At the r2SCAN level, AlMo2Si2 (space group I4/mmm, #139) shows a density of 6.45 g/cm^3, a cohesive energy per atom of 5.08 eV/atom and a density of states at the Fermi level of 0.691 per eV per atom. According to r2SCAN, Ti2ZrS6 (space group P-31m, #162) has a density of 3.26 g/cm^3, a formation energy with respect to competing phases of 17 meV atom⁻¹ and a cohesive energy per atom of 5.22 eV/atom. At the r2SCAN level, Nb2LiO4 (space group Pmma, #51) shows a density of 5.43 g/cm^3, a formation energy with respect to competing phases of 107 meV atom⁻¹, a cohesive energy per atom of 6.27 eV/atom and a density of states at the Fermi level of 0.23 per eV per atom. At the rev-vdW-DF2 level, BiGeI (space group R-3m) shows a density of 6.32 g/cm^3, a formation energy with respect to competing phases of 133 meV atom⁻¹ and a density of states at the Fermi level of 0.11 per eV per atom. At the r2SCAN level, SrBa3Li4F12 (space group Im-3m, #229) shows a density of 5.12 g/cm^3, a formation energy with respect to competing phases of 16 meV atom⁻¹ and a cohesive energy per atom of 5.02 eV/atom. At the r²SCAN+rVV10 level, Ga4Rb4SiBr12 (space group P1, #1) shows a density of 3.65 g/cm^3 and a cohesive energy per atom of 3.09 eV/atom. According to r2SCAN, GaMg (space group Cmcm, #63) has a density of 3.95 g/cm^3, a formation energy with respect to competing phases of -22 meV atom⁻¹, a cohesive energy per atom of 2.45 eV/atom and a density of states at the Fermi level of 0.29 per eV per atom. According to r²SCAN+rVV10, Be2Li3I7 (space group C2/m, #12) has a density of 4.16 g/cm^3 and a cohesive energy per atom of 2.87 eV/atom. According to r2SCAN, Sc2RhBi (space group Fm-3m) has a density of 8.17 g/cm^3, a cohesive energy per atom of 4.54 eV/atom and a density of states at the Fermi level of 0.661 per eV per atom. According to r2SCAN, PbLaBiO4 (space group I4mm) has a density of 8.02 g/cm^3 and a formation energy with respect to competing phases of 52 meV atom⁻¹. At the r2SCAN level, EuAl2O7B2 (space group R32, #155) shows a density of 3.38 g/cm^3, a formation energy with respect to competing phases of 26 meV atom⁻¹ and a cohesive energy per atom of 6.51 eV/atom. At the r²SCAN+rVV10 level, AgScS2 (space group P-421m) shows a density of 4.72 g/cm^3, a formation energy with respect to competing phases of 42 meV atom⁻¹ and a cohesive energy per atom of 4.78 eV/atom. According to r²SCAN+rVV10, K2BH4 (space group P3m1, #156) has a density of 1.05 g/cm^3, a formation energy with respect to competing phases of 38 meV atom⁻¹, a cohesive energy per atom of 2.86 eV/atom and a density of states at the Fermi level of 0.13 per eV per atom. According to r²SCAN+rVV10, LaRaTlBr6 (space group P-6, #174) has a density of 6.05 g/cm^3 and a cohesive energy per atom of 3.99 eV/atom. According to r2SCAN, Na2Zr5Se8 (space group C2/m) has a density of 5.63 g/cm^3, a formation energy with respect to competing phases of 92 meV atom⁻¹, a cohesive energy per atom of 4.87 eV/atom and a density of states at the Fermi level of 0.52 per eV per atom. At the r2SCAN level, barium dititanate (space group C2, #5) shows a density of 5.09 g/cm^3, a formation energy with respect to competing phases of 5 meV atom⁻¹ and a cohesive energy per atom of 6.59 eV/atom. Experiment gives it a density of 5.2 g/cm³ (monoclinic, single crystal). At the r2SCAN level, CeP5 (space group P21/m, #11) shows a density of 3.85 g/cm^3, a formation energy with respect to competing phases of -15 meV atom⁻¹ and a cohesive energy per atom of 4.14 eV/atom. According to r²SCAN+D4, Cu3I2Cl (space group Imm2, #44) has a density of 5.51 g/cm^3 and a formation energy with respect to competing phases of 52 meV atom⁻¹. According to r2SCAN, RhLaGeO (space group P4/nmm, #129) has a density of 7.38 g/cm^3, a formation energy with respect to competing phases of -47 meV atom⁻¹ and a density of states at the Fermi level of 0.25 per eV per atom. At the r2SCAN level, AcPd3H (space group Pm-3m) shows a density of 11.12 g/cm^3, a formation energy with respect to competing phases of 132 meV atom⁻¹, a cohesive energy per atom of 4.16 eV/atom and a density of states at the Fermi level of 0.39 per eV per atom. At the r2SCAN level, LiNbPtZn (space group F-43m) shows a density of 10.29 g/cm^3, a formation energy with respect to competing phases of 24 meV atom⁻¹ and a cohesive energy per atom of 4.31 eV/atom. According to r2SCAN, PbF2 (space group P-62m) has a density of 8.75 g/cm^3, a formation energy with respect to competing phases of 19 meV atom⁻¹ and a cohesive energy per atom of 4.06 eV/atom. Experiment gives PbF2 (phase not stated) a density of 8.24 g/cm³ (293 K, one of two values) and a cohesive energy of 3.51 eV per atom (heats of formation). At the r2SCAN level, Ca2ZnP2 (space group Ibam) shows a density of 3.14 g/cm^3 and a cohesive energy per atom of 3.60 eV/atom. According to r2SCAN, chalcopyrite copper aluminium diselenide has a density of 4.77 g/cm^3, a formation energy with respect to competing phases of -37 meV atom⁻¹ and a cohesive energy per atom of 3.89 eV/atom. In the lab, it shows a density of 4.7 g/cm³ (chalcopyrite). According to r²SCAN+rVV10, Hg2Zn2S3O12 (space group C2, #5) has a density of 5.53 g/cm^3, a formation energy with respect to competing phases of 21 meV atom⁻¹ and a cohesive energy per atom of 3.94 eV/atom. According to r²SCAN+rVV10, NbOBrCl (space group C2, #5) has a density of 4.35 g/cm^3, a formation energy with respect to competing phases of -2 meV atom⁻¹ and a cohesive energy per atom of 5.06 eV/atom. At the r2SCAN level, lead(II) sulfide (space group C2/m, #12) shows a density of 6.98 g/cm^3, a formation energy with respect to competing phases of 26 meV atom⁻¹ and a cohesive energy per atom of 3.53 eV/atom. Measurements on PbS (Fm-3m) find a cohesive energy of 570 kJ/mol (heats of formation). Measurements on PbS (galena, Fm-3m) find a density of 7.6 g/cm³. At the r2SCAN level, In2LuLa5 (space group I4/mmm, #139) shows a density of 7.19 g/cm^3, a formation energy with respect to competing phases of 33 meV atom⁻¹, a cohesive energy per atom of 3.95 eV/atom and a density of states at the Fermi level of 1.07 per eV per atom. According to r2SCAN, Al2Bi2SrO7 (space group C2/m, #12) has a density of 7.68 g/cm^3, a formation energy with respect to competing phases of 52 meV atom⁻¹ and a cohesive energy per atom of 5.22 eV/atom. At the r2SCAN level, Sr3Si2N2 (space group P21/m, #11) shows a density of 3.77 g/cm^3, a formation energy with respect to competing phases of 97 meV atom⁻¹, a cohesive energy per atom of 4.37 eV/atom and a density of states at the Fermi level of 0.16 per eV per atom. According to r2SCAN, GaZn2Cu2Sc (space group Cmmm, #65) has a density of 6.95 g/cm^3, a formation energy with respect to competing phases of 34 meV atom⁻¹, a cohesive energy per atom of 3.25 eV/atom and a density of states at the Fermi level of 0.35 per eV per atom. According to r2SCAN, B4C (space group Cm) has a density of 2.54 g/cm^3, a formation energy with respect to competing phases of -42 meV atom⁻¹ and a cohesive energy per atom of 6.60 eV/atom. As measured, B4C (R-3m) has a density of 2.51 g/cm³ (ceramic, sintered). As measured, B4C (rhombohedral, R-3m) has a cohesive energy of 6.36 eV per atom (atomization energy from thermochemical data at 298 K).